Calculated properties

crystal & symmetry & system & measured & functional & remark & result \\
\hline
wolframite-type GaNbO$_{4}$ & - & - & - & r²SCAN & doubtful & hole mass (harmonic mean over directions) 2.130 m_e \\
hcp Cu & - & - & Cu (Fm-3m): plasma energy 9.3 eV (bulk); Cu (phase not stated): plasma energy 8.8 eV (Drude plasma energy), plasma energy 8.8 eV (Drude model parameter) & GGA-PBEsol & - & density of states within about 0.2 eV of the Fermi level 0.326 states/eV per atom; mean Fermi velocity 9.504 10⁵ m/s; Drude plasma energy (mean over directions) 8.756 eV; Drude plasma energy (in the basal plane) 8.668 eV; Drude plasma energy (along c) 8.931 eV; resistivity times mean free path, ρλ (mean over directions) 6.548 10⁻¹⁶ Ω m² \\
HfZrPtS$_{6}$ & P3m1, trigonal & (0001) in-plane biaxial strain of +2.25%, no out-of-plane cell relaxation & - & r2SCAN+D3(BJ) & - & energy relative to the unstrained cell 12.91 meV/atom; mean in-plane stress, positive in tension 4.151 GPa \\
GaAl5N4P2 & P3m1 & - & - & rMS-RPBEl & - & formation energy -0.72 eV per atom \\